Computed values

- SrCu₄Ga₄ in I4/m, tetragonal: GGA-PBEsol near-Fermi-level density of states (DOS, window half-width ≈ 0.2 eV) 0.206 states/eV per atom, G_VRH 33.80 GPa, aggregate Young's modulus Y (VRH) 89.40 GPa, elastic stiffness coefficient c11 117.3 GPa, elastic stiffness coefficient c12 90.66 GPa, elastic stiffness coefficient c13 35.78 GPa
- FePt₃Ni₃(112̄0) in R3m, rhombohedral, 6.6 Å thick: r²SCAN near-Fermi-level density of states (DOS, window half-width ≈ 0.2 eV) 0.850 states/eV per atom, spin polarisation of the electronic states near the Fermi level -47.13 %, highest spin moment of any atom 3.329 μ_B
- Hf3RuPd2 in P4/mmm, (110) surface, 9.0 Å film: GGA-PBEsol near-Fermi-level density of states (DOS, window half-width ≈ 0.2 eV) 0.726 states/eV per atom
- V₄MnAl(110) in P4/mmm, tetragonal, 8.4 Å thick: MS-B86bl near-Fermi-level density of states (DOS, window half-width ≈ 0.2 eV) 1.021 states/eV per atom
- TiIrCoAl(110) in P4mm, tetragonal, 4.3 Å thick: GGA-PBEsol near-Fermi-level density of states (DOS, window half-width ≈ 0.2 eV) 0.748 states/eV per atom
- ZrPd2Zn2, (100) film, about 11 Å thick (on the ordered crystal's own axes): TM near-Fermi-level density of states (DOS, window half-width ≈ 0.2 eV) 0.699 states/eV per atom
- Sc₄CN(010) in C2/m, monoclinic, 8.1 Å thick: r2SCAN+D3(BJ) near-Fermi-level density of states (DOS, window half-width ≈ 0.2 eV) 0.859 states/eV per atom
- Ba3MnN3 in P63/m, (0001) surface, 5.4 Å film: r²SCAN near-Fermi-level density of states (DOS, window half-width ≈ 0.2 eV) 0.502 states/eV per atom, spin polarisation of the electronic states near the Fermi level 97.32 %, highest spin moment of any atom 0.458 μ_B
- La2RuZn4 in P4/nmm, (100) surface, 10.6 Å film: optPBE-vdW near-Fermi-level density of states (DOS, window half-width ≈ 0.2 eV) 0.543 states/eV per atom
- Ca2Au2Al in C2/c: r2SCAN+SOC near-Fermi-level density of states (DOS, window half-width ≈ 0.2 eV) 0.514 states/eV per atom
- CaIrInGa2Al in Pmma, (001) surface, 21.3 Å film: r²SCAN near-Fermi-level density of states (DOS, window half-width ≈ 0.2 eV) 0.369 states/eV per atom
- YHfPt₄Ga₂(112̄0) in P6̄m2, hexagonal, 6.4 Å thick: HISS near-Fermi-level density of states (DOS, window half-width ≈ 0.2 eV) 0.435 states/eV per atom
- RhCo₂Ni₂Al₅(110) in P4/mmm, tetragonal, 8.1 Å thick: r²SCAN near-Fermi-level density of states (DOS, window half-width ≈ 0.2 eV) 0.383 states/eV per atom, spin polarisation of the electronic states near the Fermi level 19.99 %, highest spin moment of any atom 1.120 μ_B
- ScHfNi, (001)-oriented slab, approximately 8 Å thick, indexed in the unit cell of the ordered structure: r²SCAN (remark: doubtful: the average over energy may be far from the value at the Fermi level itself, and can even change the other way) near-Fermi-level density of states (DOS, window half-width ≈ 0.2 eV) 0.981 states/eV per atom
- In₄GeS₃(100) in I4/mmm, tetragonal, 11.2 Å thick: GGA-PBEsol near-Fermi-level density of states (DOS, window half-width ≈ 0.2 eV) 0.229 states/eV per atom
- Pt3Ag7 in Pmm2, (110) surface, 4.6 Å film: HSE12s (remark: doubtful) near-Fermi-level density of states (DOS, window half-width ≈ 0.2 eV) 0.395 states/eV per atom